Computed values

## TiGa5O4 [P21/c]
r2SCAN results
net moment: 0.00 μB per atom

## InZn3Cu3 [R-3m]
r2SCAN results
net moment: 0.00 μB per atom

## CoMnAsF [Pmmn]
r2SCAN+rVV10 results
net moment: 0.00 μB per atom

## VAl2O4 [P4122]
HSE06 results
net moment: 0.00 μB per atom

## FeMnSi5 [Amm2]
r2SCAN results
net moment: 0.00 μB per atom

## KBi2 [C2/m]
r2SCAN+rVV10 results
net moment: 0.00 μB per atom

## NbTiAgO5 [C2/m]
r2SCAN results
net moment: 0.00 μB per atom

## RhPt3O5 [P2/m]
r2SCAN results
net moment: 0.00 μB per atom